Task: estimate the LAK on r2SCAN geometries result for a Zn atom (with a share of the trapped electrons; neighbours O at 1.97, 2.01 and 2.14 Å; nearest metal Ga at 2.49 Å; 1.62 Å from the defect) at an O vacancy holding one H (charge -1; as H on metal; the missing O was bonded to 2 Ga and 1 Zn; nearest metals Ga at 1.6 Å, Zn at 1.6 Å, Ga at 1.9 Å, Zn at 3.6 Å and Ga at 3.8 Å) in amorphous InGaZnO4 (a-InGaZnO4) (remark: such values missed their lab check; a learned potential made the glass; metals trap two of the electrons, and in HSE06 such forms are almost never as stable as charge +1; includes a lasting rearrangement of the glass).
Answer: electric quadrupole interaction constant C_Q(⁶⁷Zn) 25.8 MHz and η_Q 0.64